DFT results

## an O vacancy with added H near the interface of SiO2 on the polar faces of GaN, 5.8 Å into the amorphous SiO2 from interface 1, the Ga face, (0001), of GaN against SiO2
HSE results
remark: one site in one model; not checked against measurements
energy gained by binding H, relative to interstitial H 3.9 Å into a-SiO₂, for E_F at the GaN conduction-band edge: 0.77 eV

## GaN(0001), with OH on three in four of the top Ga atoms and H2O on the rest, after adsorbing 3.8 HF per nm², 1.05 nm² cell
HSE06//r²SCAN+rVV10 results
remark: a rebuilt layer, which a real surface needn't reach; the polar slab has an unscreened field; the starting surface has a lower form
valence band maximum of the slab's upper half relative to vacuum: -8.00 eV
LUMO level of the upper half of the slab relative to vacuum: -3.64 eV

## RuSi in Pm-3m, in compression along [100], other stresses relaxed
r²SCAN results
small-strain Young's modulus: 481 GPa

## bare (0001)-oriented slab of hexagonal La₂O₃, C atom (bonded to 3 H and Si; one of 3 alike) of intact adsorbed SiMe3(NMe2), adsorbed at an areal density of 0.83/nm²
r²SCAN ΔSCF on r²SCAN+rVV10 geometries results
remark: its lab check passed, but had no case like this; a little less sure, as it converged slowly
C 1s BE (vs. E_vac of the adsorbate-free surface, one-point calibration to experiment): 288.96 eV

## AlBr₃ adsorbed on Al-terminated D023-ZrAl₃(110)
rev-vdW-DF2 results
remark: this method missed its lab check on binding energies
G_ads (harmonic), 10 Pa, 200 °C: -1.09 eV
G_ads (harmonic), 10 Pa, 300 °C: -0.83 eV
G_ads (harmonic), 10 Pa, 400 °C: -0.58 eV

## fluorinated monoclinic HfO2(-111), with 18.3 F per nm², reaction Hf(SCH3)4* → Hf vacancy + Hf(SCH3)4(g) at a top Hf atom (originally bonded to 6 F; already out on the surface, 6.3 Å from its lattice site), in a rebuilt form of the surface, 1.31 nm² cell
rev-vdW-DF2//r²SCAN+rVV10 results
remark: not checked against measurements; includes a rearrangement of the surface; the surface has many rebuilt forms, and lower ones may exist; the surface is metastable, as it has a lower form
desorption energy of the etching product: 3.07 eV

## 4H-SiC (P63mc) with Mn on 1.56% of the Si sites (7.6×10²⁰ cm⁻³), periodic array of neutral dopants, site beside 4 C (quasi-cubic), at the undoped r2SCAN lattice, site symmetry 3m, no spin-orbit coupling
LAK on r²SCAN geometries results
remark: not checked against measurements; another form is close in energy, and other methods may prefer it
theoretical mean energy of the lowest majority-spin Mn d level in the gap above the valence band edge: 1.33 eV
theoretical bottom of the lowest majority-spin Mn d level in the gap (above the valence band edge): 1.17 eV
theoretical lowest majority-spin Mn d defect level in the band gap, top relative to the VBM: 1.47 eV
occupancy of the lowest-lying majority-spin Mn d gap state: 51 %
share on Mn of the lowest majority-spin Mn d level in the gap: 47 %

## Zn on Ni's site in amorphous Ni60Nb40, mean over sites
PBEsol on r²SCAN geometries results
remark: not checked against measurements; a learned potential made the glass; only 2 sites gave a value; sites were chosen for an easy hop of the host's atom
dopant–vacancy pair binding energy, adjacent Ni vacancy, positive if attractive: 0.10 eV
activation barrier for a jump into an adjacent vacant Ni site: 0.10 eV

## Ga-Zn-O in the amorphous phase (Ga:Zn at. ratio 2:1), O atom (bonded to 1 Ga and 2 Zn; 3.48 Å from the defect) (the lower in coupling of 2 such) at interstitial H (charge -1; as a hydroxyl; nearest metals Zn at 2.3 Å, Ga at 2.4 Å, Ga at 2.5 Å, Ga at 2.7 Å and Ga at 2.8 Å)
HSE06 on r²SCAN geometries results
remark: such values missed their lab check; a learned potential made the glass; metals trap two of the electrons; includes a lasting rearrangement of the glass
¹⁷O NMR quadrupolar coupling parameter C_Q: 3.85 MHz

## transition state for F diffusion into Si-terminated IrSi(011), axes b < a < c, the most weakly bound atom of an adsorbed layer of 5.1 F atoms/nm² (4 per cell), with the others left on the surface, between its most stable site up to 2.15 Å deep and that 2.15 to 4.3 Å deep
rev-vdW-DF2 results
remark: a whole plane shifted sideways, so it may depend on the slab's size
lower frequency of the two F modes orthogonal to the reaction coordinate in a rigid host: 291 cm^-1
wavenumber ν̃ of the higher of two localised F modes across the path in a static lattice: 476 cm^-1

## Ga-Zn-O in the amorphous phase (Ga:Zn at. ratio 1:5), Zn atom (bonded to 5 O; 2.80 Å from the defect) at an O vacancy with one H 2.1 Å away (charge -1; as H on metal; the missing O was bonded to 1 Ga and 2 Zn; the metals nearest to the vacant site are Ga at 1.4 Å, Zn at 1.7 Å, Zn at 1.7 Å, Zn at 2.9 Å and Ga at 3.2 Å)
r²SCAN results
remark: not checked against measurements; a learned potential made the glass; metals trap two of the electrons, and in HSE06 such forms are almost never as stable as charge +1; without the cell's charged background, about 0.2 eV higher per unit of positive charge; with the core hole its sign may differ
initial-state Zn 1s core-level binding energy shift relative to the Zn average in the defect-free film: -0.42 eV
defect-induced initial-state shift in the Zn 1s binding energy of the same atom: 0.03 eV

## amorphous Si3N4 with 4.3 NH2 and 4.3 NH per nm², etch step (*N)3Si(OH) + H2O(g) → (*N)2Si(OH)2 + *NH (H2O breaking the Si-N back bond), at the Si that starts bonded to O at 1.65, N at 1.74, N at 1.75 and N at 1.77 Å, whose 1.77 Å bond breaks, 1.16 nm² cell
HSE06-D3(BJ)//r²SCAN+rVV10 results
remark: one patch of a glass that a learned potential made; one site of one small amorphous model; the surface is metastable, as it has a lower form
theoretical thin-slab bandgap (before the etch step, surface states included): 4.47 eV
HOMO level of the slab before the etch step (E_vac = 0): -5.33 eV
pre-reaction lowest unoccupied energy level of the slab with respect to vacuum: -0.86 eV
theoretical thin-slab band gap including surface states at the transition state: 4.59 eV

## wurtzite-type ZnO containing Y at 12.5% of cation sites and charge-balancing cation vacancies at 6.25% of cation sites, cell and ions relaxed to zero stress, single Zn₃₉Y₆O₄₈ SQS cell
GGA-PBEsol results
remark: not checked against measurements
static dielectric tensor component ε_11 = ε_22 at constant strain (3 ∥ c): 12.35
low-frequency dielectric constant for E ∥ c, clamped cell: 11.91

## zinc-blende GaAs in F-43m, Co on Ga's site, charge -1, spin 3/2, about Td symmetry, nucleus: Ga with 4 As at 2.45 to 2.46 Å, 8.01 Å from the atom with the most spin, mean of 12 alike
r²SCAN on HSE06 geometries results
net spin within the atom's Voronoi cell: 0.003 electrons

## p(2×2)-O on Ru(0001) at a quarter monolayer in hcp hollows, band of the Ru-O stretch of O bonded to three Ru and Si (one mode per cell) at the reacting site after the step SiMe3(NMe2) → SiMe3* + NMe2*, slab model with a cell area of 1.0 nm²
r²SCAN+rVV10 results
remark: such values missed their lab check in r2SCAN+rVV10; the product may have lower forms
band position (harmonic approximation): 347 cm^-1
harmonic wavenumber after deuteration (H → D): 329 cm^-1

## AlN, Zn substituting for Al next to Zn substituting for Al (Zn(Al)–Zn(Al)), charge +1, spin 3/2, about Cs symmetry, nucleus: Al with 4 N at 1.87 to 1.91 Å, 1.91 Å from the atom with the most spin, mean of 2 alike, the higher in isotropic coupling's size of 2 such
r²SCAN on HSE06 geometries results
remark: the isotropic part lacks core polarization
isotropic ²⁷Al HFCC: -7.40 MHz
²⁷Al dipolar hyperfine coupling b (A_∥ = a_iso + 2b): 0.32 MHz